We ran a mean-field microkinetic model on optB88-vdW//rev-vdW-DF2 (worse than guessing on published processes) on Ru thermal ALD on Ru(0001) with Ru(dmpd)2 as precursor and H₂ as co-reactant (doses: 10 Pa for 2 s then 100 Pa for 10 s, with 5 s purges, dmpd: 2,4-dimethylpentadienyl) (remark: this model missed its lab check; the model has no sink for the precursor's carbon, so any that stays limits growth; self-limited growth, with solid C favoured) and found that its net Ru growth per cycle (200 °C) is 0.28 atoms/nm², its net Ru growth per cycle (300 °C) is 0.71 atoms/nm² and its net Ru growth per cycle (400 °C) is 0.73 atoms/nm².